| Crystal | Case | Theory | Remark | Result |
|---|---|---|---|---|
| amorphous Si2N2O slab bearing NH2 (1.7 nm⁻²), OH (3.4 nm⁻²) and NH (3.4 nm⁻²) | reaction N-H* + MoCl5 → N-MoCl4* + HCl, supercell area 1.18 nm², p_gas = 10 Pa | transition-state theory on r2SCAN+rVV10 | this method missed its lab check on sticking probabilities; includes a surface proton's move; its edge-sharing tetrahedra may be unusually reactive; one patch of a glass that a learned potential made; the adsorbed by-product has given its proton to another atom; the slab has a lower form; with estimated vibrations | log10 of the net turnover frequency in s⁻¹ at 150 °C, neglecting competing reactions 3.0; log10 of the net turnover frequency in s⁻¹ at 250 °C, neglecting competing reactions 3.5; log10 of the net turnover frequency in s⁻¹ at 350 °C, neglecting competing reactions 2.7; log10 of the net turnover frequency in s⁻¹ at 450 °C, neglecting competing reactions 2.1 |
| amorphous Si3N4 with 4.3 NH2 and 4.3 NH per nm², carrying the product of N-H* + CoCp2 → N-Co(C5H5)* + CpH | reaction Co(C5H5)* + H2 → CoH* + CpH, 1.16 nm² cell | r2SCAN+rVV10 | one patch of a glass that a learned potential made; the precursor's own reaction is doubtful; the reference surface relaxed to a lower form; the slab has a lower form | H–C separation at the saddle point for the bond that forms 1.36 Å; Co–H separation at the saddle point for the bond that forms 1.46 Å; H-H distance at the transition state, for a bond that the reaction breaks 2.18 Å; lower bound on the magnitude of the imaginary vibrational frequency at the transition state 429 1/cm |
| a-MoO3 with 4.1 OH/nm² (Mo native oxide model) | reaction O-H* + Hf(NMe2)4 → O-Hf(NMe2)3* + HNMe2 (Hf(NMe2)4 = tetrakis(dimethylamido)hafnium) at a full inhibitor layer of pyridine (bound by pyridine → C5H4N* + H*; 2.0 per nm²), 1.46 nm² periodic slab model | r2SCAN+rVV10 | not checked against measurements; a structure isn't fully relaxed; its electronic state is in doubt; one patch of a glass that a learned potential made | reaction energy from the separated reactants to the adsorbed products -2.20 eV |
| methyl-terminated amorphous SiO2 with residual OH (2.8 Si-CH3 and 1.4 OH per nm²), a model of SiOCH | reaction OH* + PhPO3H2 → C6H6O3P* + H2O (PhPO3H2 = phenylphosphonic acid), 1.45 nm² periodic slab model | HSE06-D3(BJ)//r2SCAN+rVV10 | not checked against measurements; one patch of a glass that a learned potential made; the slab may have a lower form | reaction energy from the separated reactants to the adsorbed products -0.90 eV; reaction energy between isolated reactants and isolated products -0.45 eV; E(separated products) − E(separated reactants), with the surface annealed -0.64 eV; desorption energy E_des of the gas-phase product 0.45 eV |
| clean Ru(10-10) surface | MoO2Cl2 adsorbed on a full inhibitor layer of (dimethylamino)trimethylsilane (bound by SiMe3(NMe2) → SiC5H14N* + ½ H2; 2.2 per nm²), less one molecule per cell,, 0.92 nm² periodic slab model | transition-state theory on optB88-vdW//r2SCAN+rVV10 | not checked against measurements; its electronic state is in doubt; r2SCAN+rVV10's magnetism here may be an artefact; with estimated vibrations | Arrhenius E_des for intact molecular desorption at 400 °C 3.53 eV; log10 of the molecular desorption rate constant in s⁻¹ at 250 °C -16.7; log10 of the molecular desorption rate constant in s⁻¹ at 400 °C -9.1; log10 of the molecular desorption rate constant in s⁻¹ at 550 °C -4.3 |
| (OH + H)/Si(100)-(2×1) (1 OH and 1 H per dimer, all OH on the same side of the row) | reaction O-H* + HfCp(NMe2)3 → O-Hf(C5H5)(NMe2)2* + HNMe2 (HfCp(NMe2)3 = (cyclopentadienyl)tris(dimethylamido)hafnium), 1.18 nm² periodic slab model | r2SCAN+rVV10 | not checked against measurements | reaction energy from the separated reactants to the adsorbed products -1.85 eV; reaction energy between isolated reactants and isolated products -1.31 eV; E(separated products) − E(separated reactants), with the surface annealed -1.58 eV; desorption energy E_des of the gas-phase product 0.53 eV |
| clean W(110) surface | tetrakis(dimethylamido)hafnium adsorbed on a full inhibitor layer of butanethiol (bound by BuSH → C4H9S* + ½ H2; 6.1 per nm²), less one molecule per cell,, 1.48 nm² periodic slab model | transition-state theory on r2SCAN+rVV10 | not checked against measurements; the reference layer relaxed to a lower form; with estimated vibrations | log10 of the molecular desorption rate constant in s⁻¹ at 150 °C 12.6 |
| TiN(100) (clean surface) | inhibitor layer of acetone (bound by acetone → C3H5O* + ½ H2), in-plane cell area 1.78 nm², areal density of 0.6 molecules/nm² | r2SCAN+rVV10 | - | mean C-Ti bond length to the surface 2.52 Å; mean O-Ti bond length to the surface 2.01 Å; mean Q_Bader of a molecule's largest adsorbed fragment -0.69 e; dipole moment change per cell with respect to the uninhibited surface (positive end outward = positive) -0.15 e Å |
| a-HfO2 (6.7 OH/nm²) | reaction [C7H7N]H* + Hf(NMe2)4 → [C7H7N]Hf(NMe2)3* + HNMe2 (Hf(NMe2)4 = tetrakis(dimethylamido)hafnium) at a full inhibitor layer of p-toluidine (bound by toluidine + OH* → C7H8N* + H2O; 4.2 per nm²), less one molecule per cell,, supercell area 1.19 nm², p_gas = 10 Pa | transition-state theory on HSE06-D3(BJ)//r2SCAN+rVV10 | not checked against measurements; an unconfirmed saddle; one patch of a glass that a learned potential made; other bonds change too; with estimated vibrations | log10 of the net turnover frequency in s⁻¹ at 150 °C, neglecting competing reactions -22.7; log10 of the net turnover frequency in s⁻¹ at 250 °C, neglecting competing reactions -19.6; log10 of the net turnover frequency in s⁻¹ at 350 °C, neglecting competing reactions -17.4 |
| Mo(110) surface covered by half a monolayer of oxygen on triply coordinated sites in a (2×1) pattern | reaction [C2H6N]* + Ru(EtCp)2 → EtCp* + [C2H6N]Ru(EtCp) (Ru(EtCp)2 = bis(ethylcyclopentadienyl)ruthenium) at a full inhibitor layer of (dimethylamino)trimethylsilane (bound by SiMe3(NMe2) → SiC3H9* + C2H6N*; 1.1 per nm²), 1.82 nm² periodic slab model | optB88-vdW//r2SCAN+rVV10 | not checked against measurements; a structure isn't fully relaxed | reaction energy between isolated reactants and isolated products 2.93 eV |
| clean Cu(111) surface | (cyclopentadienyl)tris(dimethylamido)hafnium adsorbed on a full inhibitor layer of octylphosphonic acid (bound by OctPO3H2 → PC8H18O3* + ½ H2; 5.4 per nm²), 1.48 nm² periodic slab model | rev-vdW-DF2//r2SCAN+rVV10 | not checked against measurements | adsorption energy for molecular (undissociated) adsorption, negative if favorable -0.51 eV |
| a-Al2O3 (7.2 OH/nm²) | reaction [C6H5FN]* + MoCl5 → Cl* + [C6H5FN]MoCl4 at a full inhibitor layer of FC6H4NH2 (bound by FC6H4NH2 + OH* → C6H5NF* + H2O; 3.6 per nm²), 1.11 nm² periodic slab model | HSE06-D3(BJ)//r2SCAN+rVV10 | not checked against measurements; from a constrained structure, not a true saddle; one patch of a glass that a learned potential made; the constraint may raise the top; the slab has a lower form | ΔETS (vs. separated reactants) 0.47 eV |
| bare CoSi2(111) with the surface stacking sequence Si/Co/Si | reaction Hf(NMe2)4 → Hf(NMe2)3* + NMe2* (Hf(NMe2)4 = tetrakis(dimethylamido)hafnium) at a full inhibitor layer of butanethiol (bound by BuSH → C4H9S* + H*; 3.6 per nm²), less one molecule per cell,, 1.10 nm² periodic slab model | optB88-vdW//r2SCAN+rVV10 | not checked against measurements; an unconfirmed saddle | ΔETS (vs. separated reactants) 0.34 eV; ΔE‡ (from the adsorbed state) 1.73 eV; increase in TS energy caused by the inhibitor, relative to the uninhibited surface, each at its best site 2.85 eV |
| hydroxyl-covered hexagonal La2O3(0001) (OH coverage 10.0 nm⁻²) | reaction O-H* + HfCl4 → O-HfCl3* + HCl at a full inhibitor layer of aniline (bound by aniline + OH* → C6H6N* + H2O; 3.3 per nm²), 1.20 nm² periodic slab model | HSE06-D3(BJ)//r2SCAN+rVV10 | not checked against measurements; from a constrained structure, not a true saddle; the slab has a lower form; the surface has many forms, and lower ones may exist | ΔETS (vs. separated reactants) 0.44 eV; ΔE‡ (from the adsorbed state) 1.29 eV; increase in TS energy caused by the inhibitor, relative to the uninhibited surface, each at its best site 3.18 eV |
| bare C54-TiSi2(001) | H2 adsorbed on a full inhibitor layer of butanethiol (bound by BuSH → C4H9S* + H*; 5.1 per nm²), 1.57 nm² cell, gas at 10 Pa | transition-state theory on optB88-vdW//r2SCAN+rVV10 | r2SCAN+rVV10 missed its lab check on layers' densities and losses; the slab has a lower form | log10(equilibrium coverage) of the molecularly adsorbed species at 250 °C, as a fraction of sites and with reactions neglected -6.8 |
| OH-covered wurtzite CoO(0001) (5.7 bridging OH/nm²) as a model for the native oxide on Co | reaction O-H* + Hf(NMe2)4 → O-Hf(NMe2)3* + HNMe2 (Hf(NMe2)4 = tetrakis(dimethylamido)hafnium) at a full inhibitor layer of 3-hexyne (bound by hexyne + H* → C6H11*; 2.8 per nm²), less one molecule per cell,, supercell area 1.40 nm², p_gas = 10 Pa | transition-state theory on optB88-vdW//r2SCAN+rVV10 | not checked against measurements; from a constrained structure, not a true saddle; the top may be a constrained point on the way into the layer; this method nearly closes the oxide's gap; with estimated vibrations | activation energy of the reaction from the adsorbed state, from the local Arrhenius slope at 250 °C 0.79 eV; log10 of the rate constant from the adsorbed state in s⁻¹ at 250 °C 4.4; log kb (base 10, backward reaction, s⁻¹) at 250 °C -0.4; log10 of the reactive uptake coefficient at 250 °C -4.3 |